(11-20) In4PAsSb2 surface (space group P3m1), thickness t = 4.4 Å / HISS+SOC / calculated band gap Eg 2.28 eV
(0001) Ni3Au2In2 surface (space group R-3m), thickness t = 20.0 Å / HSEsol / calculated band gap Eg 0.00 eV